Simulation summary

With PBEsol on r2SCAN geometries, we obtain for Be_i diffusion in tantalum nitride (TaN) (P-6m2) (remark: not checked against measurements) a migration barrier (within the (001) plane) of 4.36 eV, a upper bound on the migration barrier (in all three dimensions) of 5.61 eV and a solution energy at the highest saddle (against bulk Be) of 7.40 eV. Calculations on magnesium diffusion by exchange with a vacancy in vanadium aluminum carbide (V2AlC) (P63/mmc) (on Al's site, paired with a vacancy of Al) with optB86b-vdW on r2SCAN geometries (remark: not checked against measurements; activation energies built on it missed their lab check) yield a migration barrier (within the (001) plane) of 0.82 eV and a top of the highest hop in which the guest moves (above the lowest guest-vacancy pair) of 0.78 eV. With DFT-r2SCAN, we obtain for Sb migration by the vacancy mechanism in ZrN (Fm-3m) (on N's site, paired with a vacancy of N) (remark: not checked against measurements; activation energies built on it missed their lab check) a migration barrier (in all three dimensions) of 3.13 eV and a top of the highest hop in which the guest moves (above the lowest guest-vacancy pair) of 2.70 eV. With DFT-r2SCAN, we obtain for silver diffusion by exchange with a vacancy in hafnium carbide (HfC) (Fm-3m) (on Hf's site, paired with a vacancy of Hf) (remark: not checked against measurements; an upper bound; a lower path may be missing; activation energies built on it missed their lab check) a migration barrier (in all three dimensions) of 6.21 eV and a top of the highest hop in which the guest moves (above the lowest guest-vacancy pair) of 2.97 eV. With RPBE on r2SCAN geometries, we obtain for Ag migration by the interstitial mechanism in V2N (P-31m) (remark: not checked against measurements) a migration barrier (within the (001) plane) of 1.63 eV, a migration barrier (in all three dimensions) of 2.89 eV and a solution energy at the highest saddle (against bulk Ag) of 8.35 eV. With RPBE on r2SCAN geometries, we obtain for tantalum diffusion by exchange with a vacancy in TiRu (Pm-3m) (starting from Ta on Ru's site and a vacancy of Ru, whose lowest pair has Ta moved to Ti's site) (remark: not checked against measurements; an upper bound; activation energies built on it missed their lab check) a migration barrier (in all three dimensions) of 3.63 eV and a top of the highest hop in which the guest moves (above the lowest guest-vacancy pair) of 1.88 eV. Calculations on Br migration by the interstitial mechanism in rutile GeO2 (P42/mnm) (path: the lowest for long-range travel, charge -1) with DFT-HSE06 (remark: not checked against measurements) yield a migration barrier of 1.02 eV. Calculations on tantalum diffusion by exchange with a vacancy in hafnium (Hf) (P63/mmc) (on Hf's site, paired with a vacancy of Hf) with optB86b-vdW on r2SCAN geometries (remark: not checked against measurements) yield a migration barrier (within the (001) plane) of 0.98 eV, a upper bound on the migration barrier (in all three dimensions) of 1.11 eV, a top of the highest hop in which the guest moves (above the lowest guest-vacancy pair) of 0.98 eV and a solute-vacancy binding energy (positive if they attract) of 0.07 eV. Calculations on Re_i diffusion in trinickel silicide (Ni3Si) (Pm-3m) with optB86b-vdW on r2SCAN geometries (remark: not checked against measurements) yield a migration barrier (within the (001) plane) of 1.11 eV, a migration barrier (in all three dimensions) of 1.32 eV and a solution energy at the highest saddle (against bulk Re) of 5.84 eV. Calculations on diffusion of the pair of substitutional Cu and a vacancy on Ti sites along the Σ3 (111)[1-10] symmetric tilt grain boundary in rock-salt TiN with DFT-PBEsol (remark: not checked against measurements) yield a migration barrier (along [1-10]) of 3.12 eV, a migration barrier (along [11-2]) of 3.12 eV, a migration barrier in the easiest direction minus the bulk's of 0.12 eV and a migration barrier in the easiest direction minus the bulk's, plus the segregation energy of 0.24 eV. With RPBE on r2SCAN geometries, we obtain for Be_i diffusion in titanium diboride (TiB2) (P6/mmm) (remark: not checked against measurements) a migration barrier (within the (001) plane) of 0.51 eV, a migration barrier (in all three dimensions) of 1.26 eV, an energy of the true interstitial above the lowest form, where it takes a host atom's site of 0.23 eV and a migration barrier as a true interstitial, never resting on a host atom's site of 0.29 eV. Calculations on Pd_i diffusion in dinickel silicide (Ni2Si) (Pnma) (axes b < a < c) with DFT-r2SCAN (remark: not checked against measurements; the whole cell distorts, so it may depend on the cell's size) yield a migration barrier (along [010]) of 1.42 eV, a migration barrier (in all three dimensions) of 1.58 eV and a solution energy at the highest saddle (against bulk Pd) of 4.54 eV. Calculations on F_i diffusion in zinc blende gallium antimonide (path: the lowest for long-range travel, charge -1) with DFT-r2SCAN (remark: not checked against measurements) yield a migration barrier of 0.67 eV, a migration volume (positive if pressure raises the barrier) of 0.9 Å³, a slope of the migration barrier with tensile biaxial strain in the (001) plane of -4 meV/%, a slope of the migration barrier with tensile strain under uniaxial stress along [110] (minimum over orientations) of -24 meV/% and a slope of the migration barrier with tensile strain under uniaxial stress along [110] (maximum over orientations) of 20 meV/%. Calculations on Y migration by the vacancy mechanism in NbAl3 (I4/mmm) (on Al's site, paired with a vacancy of Al) with DFT-r2SCAN (remark: not checked against measurements; activation energies built on it missed their lab check) yield a migration barrier (within the (001) plane) of 1.84 eV, a upper bound on the migration barrier (in all three dimensions) of 2.50 eV and a top of the highest hop in which the guest moves (above the lowest guest-vacancy pair) of 1.84 eV. With PBEsol on r2SCAN geometries, we obtain for Cd_i diffusion in cobalt disilicide (CoSi2) (Fm-3m) (remark: not checked against measurements) a migration barrier (in all three dimensions) of 2.78 eV and a solution energy at the highest saddle (against bulk Cd) of 5.88 eV. Calculations on lithium diffusion by exchange with a vacancy in gold (Au) (Fm-3m) (on Au's site, paired with a vacancy of Au) with RPBE on r2SCAN geometries (remark: not checked against measurements) yield a migration barrier (in all three dimensions) of 0.49 eV, a top of the highest hop in which the guest moves (above the lowest guest-vacancy pair) of 0.34 eV and a solute-vacancy binding energy (positive if they attract) of -0.03 eV.